Within r²SCAN+rVV10, PdSCl (C2/m) is found to have a D_calc of 4.55 g/cm^3 and a cohesive energy E_c of 3.48 eV per atom.